Calculated properties

La3Bi2Se (P-3m1)
functional: DFT (PBEsol)
average DOS within approximately ±0.2 eV of the Fermi level: 0.384 states/eV per atom
Hill shear modulus: 31.62 GPa
E_VRH: 80.55 GPa
c11: 100.0 GPa
c12: 31.73 GPa
c13: 47.36 GPa

Hf2AsP(11-20) surface (R3m), 9.1 Å slab
functional: r2SCAN+SOC
average DOS within approximately ±0.2 eV of the Fermi level: 0.416 states/eV per atom

Ba4SrZn5 (P4/mmm)
functional: r2SCAN meta-GGA
average DOS within approximately ±0.2 eV of the Fermi level: 0.799 states/eV per atom

LaYCu2Si2, film with its surfaces parallel to the (11-20) planes, with a thickness of about 8 Å, orientation given in the ordered crystal's own axes
functional: vdW-DF3-opt1
average DOS within approximately ±0.2 eV of the Fermi level: 0.427 states/eV per atom

SrPd2In(10-10) surface (P63/mmc), 7.9 Å slab
functional: MS1
remark: doubtful
average DOS within approximately ±0.2 eV of the Fermi level: 0.518 states/eV per atom

CuZn2Al, film with its surfaces parallel to the (100) planes, ~9 Å thick, indexed on the ordered crystal's axes, outermost Al replaced by Au
functional: PBEsol+D3(BJ)
remark: doubtful
average DOS within approximately ±0.2 eV of the Fermi level: 0.275 states/eV per atom

CaYO4 (Cm)
functional: DFT-LDA
average DOS within approximately ±0.2 eV of the Fermi level: 0.900 states/eV per atom

Au2Ag3Zn6(001) surface (C2/m), 10.0 Å slab
functional: HSE06 hybrid DFT
remark: doubtful
average DOS within approximately ±0.2 eV of the Fermi level: 0.247 states/eV per atom

Ag2Cu3(001) surface (I4/mmm), 8.7 Å slab
functional: r2SCAN meta-GGA
average DOS within approximately ±0.2 eV of the Fermi level: 0.287 states/eV per atom

Sr2CaAu(110) surface (Pnma), 9.4 Å slab
functional: r2SCAN+D3(BJ)
average DOS within approximately ±0.2 eV of the Fermi level: 0.893 states/eV per atom

VMo4(010) surface (C2/m), 4.4 Å slab
functional: HSE06 hybrid DFT
average DOS within approximately ±0.2 eV of the Fermi level: 0.822 states/eV per atom

BaNi2Ge (R-3m)
functional: vdW-DF
average DOS within approximately ±0.2 eV of the Fermi level: 0.786 states/eV per atom
avg. Fermi velocity vF: 3.851 10⁵ m/s

Ba4PtAg2 (C2/m), (110) surface, 13.5 Å film
functional: r2SCAN meta-GGA
average DOS within approximately ±0.2 eV of the Fermi level: 0.618 states/eV per atom

BaIn2Ga2 (I4/mmm)
functional: r2SCAN meta-GGA
average DOS within approximately ±0.2 eV of the Fermi level: 0.219 states/eV per atom

VNi3, film with its surfaces parallel to the (10-10) planes, slab thickness of about 8 Å
functional: DFT (PBEsol)
average DOS within approximately ±0.2 eV of the Fermi level: 0.738 states/eV per atom

CaRuNiSi2 (I-4m2)
functional: BEEF-vdW
average DOS within approximately ±0.2 eV of the Fermi level: 0.381 states/eV per atom

Ca2MgCu4(101) surface (I4/mcm), 9.0 Å slab
functional: HSE06 hybrid DFT
average DOS within approximately ±0.2 eV of the Fermi level: 0.408 states/eV per atom

Mo2AlC (R3m)
functional: HSE06 hybrid DFT
average DOS within approximately ±0.2 eV of the Fermi level: 0.370 states/eV per atom
avg. Fermi velocity vF: 6.049 10⁵ m/s

Cr4InAlC2 (P-6m2), (11-20) surface, 4.3 Å film
functional: DFT (PBEsol)
average DOS within approximately ±0.2 eV of the Fermi level: 0.642 states/eV per atom
spin polarisation in the vicinity of the Fermi level: 27.37 %
maximum site-projected spin moment: 1.266 Bohr magnetons

Ag5Al2 (I4/mmm)
functional: DFT-LDA
average DOS within approximately ±0.2 eV of the Fermi level: 0.257 states/eV per atom

NbSeTe (R3m), sheet, 1 layer
functional: rVV10
average DOS within approximately ±0.2 eV of the Fermi level: 1.077 states/eV per atom

BaNiGa2 (R-3m), (10-10) surface, 7.2 Å film
functional: HSE06 hybrid DFT
average DOS within approximately ±0.2 eV of the Fermi level: 0.550 states/eV per atom

Pt8Sn(001) surface (I4/mmm), 5.9 Å slab
functional: HSE12s
average DOS within approximately ±0.2 eV of the Fermi level: 0.644 states/eV per atom

BaPb3(0001) surface (R-3m), 14.3 Å slab
functional: optB88-vdW
remark: doubtful
average DOS within approximately ±0.2 eV of the Fermi level: 0.526 states/eV per atom